{"compound": "Mg substituted for one Mo atom 4.6 Å beneath the Mo/Si-terminated tetragonal MoSi₂(110) surface", "method": "rev-vdW-DF2", "remark": "this method missed its lab check on pure metals", "ΔE_sub (Mg from Mg(s), Mo to Mo(s)) [eV]": 3.05}